Within rev-vdW-DF2, Al/Co-terminated CoAl(110) with adsorbed Al(CH$_{3}$)F is found to have a shortest bond from adsorbate Al to surface Co of 2.48 Å, a shortest bond from adsorbate Al to surface Al of 2.70 Å, a shortest bond from adsorbate F to surface Al of 1.95 Å, a Al-C bond length within the adsorbate of 1.95 Å, a C-H bond length within the adsorbate of 1.10 Å and a Al-F bond length within the adsorbate of 1.82 Å.
the reaction of [Al(H$_{2}$O)$_{6}$]³⁺ with NO$_{3}$⁻ in water to give [Al(NO$_{3}$)(H$_{2}$O)$_{5}$]²⁺ and H$_{2}$O (ligand, in any protonation state: nitrate) was studied in r2SCAN-D4/SMD//B3LYP-D4 with no outer waters (remark: the same calculation in ωB97M-V/SMD missed its lab check; the method's mean absolute error on like measurements is 8.8 log units), where its log10 of the binding constant at 25 °C equals 2.9.